Ir3RhCo4 (11-20) surface [R3m], 4.0 Å film
functional: DFT (PBEsol)
computed VBM–CBM gap: 0.00 eV

antiperovskite Cr3NAs
functional: HSE12
density of states within about 0.4 eV of the Fermi energy: 0.249 states/eV per atom
spin polarisation near the Fermi level: 56.64 %
maximum local spin moment: 3.317 μ_B

BaVN3 (100) surface [Cmcm], 6.4 Å film
functional: MS0
remark: doubtful: it includes the strain energy of another functional's geometry
surface energy per unit area: 1.28 J m-2

Ca2RhPt3Si4 [C222], As replacing Si (site 3 of 3), 1 in 12
functional: HISS
density of states within about 0.4 eV of the Fermi energy: 0.274 states/eV per atom